DFT results

DFT (LDA) gives trigonal Zr₂PdAuGa₂ (No. 164) (2 + 2 superlattice) a volume of 16.8 Å^3/atom.

DFT (r2SCAN) predicts that trigonal MgYCuAs₂ (No. 156) has a volume of 20.5 Å^3/atom.

vdW-DF-C09 predicts that tetragonal BaPbZn₂Sb₂F₂ (No. 99) (1 + 1 superlattice) has a volume of 22.1 Å^3/atom.

DFT (r2SCAN) gives CrB-type YGe a volume of 22.7 Å^3/atom.